Computed values

| formula | symmetry | system | method | remark | result | experiment |
|---|---|---|---|---|---|---|
| AuCu₂Sn₃ | R3̄ | - | DFT-r2SCAN | - | average volume per atom 20.0 Å³ per atom | - |
| La2Pt3As | Fmmm | Bi substituting for As, 1 in 6 | DFT-HSE06 | - | substitution energy E_sub 1.48 eV | - |
| CsRbAuP | Amm2 | Ge dopant on a P site (6-fold site), sublattice concentration 1/8 | r2SCAN+D3(BJ) | - | calculated largest energy gap near the Fermi level 0.506 eV; calculated occupied-unoccupied gap 0.506 eV | - |
| LaYGa2 | P4/mmm | neutral La vacancy, 32-atom cell, from the pure elements | DFT-HSE06 | doubtful: it includes the strain energy of another functional's geometry | formation energy 1.98 eV | - |
| HfCu₈In₃ | P1 | neutral Cu antisite on the In site (next to 12 Cu and 4 In), 36 atoms per supercell | DFT-HSE06 | - | DOS within ~0.4 eV of E_F 0.171 states/eV per atom | - |
| Y2RuCo | Fm-3m | (110) surface, 11.8 Å film | HSE12s | - | magnetization M 0.42 Bohr magnetons per atom | - |
| BaPdCuSb₂ | P4/nmm | - | DFT-PBEsol | - | DOS within ~0.4 eV of E_F 0.390 states/eV per atom | - |
| NaAgAl₂Se₄ | I4̄ | - | B1WC | doubtful: the cell and its end members may not have kept one structure | alloy formation enthalpy from the I4̄2d parent compounds AgAlSe₂ and NaAlSe₂ 17.01 meV atom⁻¹ | - |
| Ag₂TiF₆ | P3̄1m | Mn dopant on an Ag site, sublattice concentration 1/6 | mTASK | - | total spin magnetic moment of the cell 6 μ_B; maximum spin magnetic moment on a single atom 4.747 μ_B | - |
| Ce₂In | - | slab model of the (112̄0) surface, thickness: approx. 8 Å | DFT-PBEsol | - | DOS within ~0.2 eV of E_F 4.138 states/eV per atom; spin polarization P close to the Fermi level 60.60 %; maximum spin magnetic moment on a single atom 0.986 μ_B | - |
| Hf₃Ta₂NbC₆ | P3̄m1 | Pb dopant on a Hf site (site 2 of 2), sublattice concentration 1/9 | DFT-HSE06 | - | DOS within ~0.4 eV of E_F 0.236 states/eV per atom | - |
| Hf4ZrCo5 | P4/mmm | (110) surface, 6.6 Å film | DFT-PBEsol | - | maximum spin magnetic moment on a single atom 0.327 μ_B | - |
| MgO(112̄0) surface | P6₃mc | 8.1 Å slab | rigid-ion Morse (force field) | - | E_surf 1.26 J/m2 | MgO (Fm-3m): surface energy = 1.2 J/m² (single crystal, solid-vapour) |
| α-NaCoO₂(112̄0) surface | - | 4.3 Å slab | DFT-PBEsol | doubtful | vacuum work function 3.43 eV | - |
| U₂Pt₂In(100) surface | P4/mbm | 3.8 Å slab | PBEsol+SOC | not the ground state | vacuum work function 3.63 eV | - |
| Cr₈Rh | I4/mmm | - | DFT-HSE06 | - | DOS within ~0.2 eV of E_F 0.596 states/eV per atom | - |